Computed values

When an In atom (neighbours O at 2.09, 2.11, 2.12, 2.17 and 2.22 Å; nearest metal In at 3.11 Å; 2.29 Å from the defect) at an O vacancy (charge +1; the missing O was bonded to 2 In and 1 Ga; nearest metals Ga at 1.8 Å, In at 2.3 Å, In at 2.4 Å, Ga at 3.2 Å and In at 3.4 Å) in underdense amorphous InGaZnO4 of density 5.24 g/cm³ is calculated with LAK on r2SCAN geometries (remark: not checked against measurements; a learned potential made the glass; the isotropic part lacks core polarization; this form is never the stable one in HSE06), the ¹¹⁵In isotropic hyperfine coupling constant is 64.0 MHz, the weakest principal hyperfine coupling to the indium-115 nucleus is 57.0 MHz, the ¹¹⁵In hyperfine coupling tensor principal component (intermediate in magnitude) is 58.0 MHz and the principal ¹¹⁵In hyperfine coupling constant of greatest magnitude is 78.0 MHz.